First-principles data

Formula  Space group  Functional  Result
Y4RhIn3  P4/mmm  DFT (r2SCAN)  C_abs/V of a small sphere in water (400–700 nm) 17 μm²/μm³; C_abs/V of a small sphere in water (700–1350 nm) 6.4 μm²/μm³
Y2MnInC  P4/mmm, tetragonal  DFT (r2SCAN)  modulus of elasticity in shear 61.8 GPa; E-modulus 150 GPa; Poisson's ratio ν 0.21; mass per unit volume 5.92 g/cc; bulk modulus under hydrostatic loading 87.7 GPa; universal elastic anisotropy index 0.50